LuFe2O5 (P21/c) by r²SCAN+U => largest atomic magnetic moment 3.78 μ_B, volume magnetization μ0M 0.00 T
SiAsH (P3m1, No. 156) by r2SCAN => r2SCAN high-frequency relative permittivity 5.99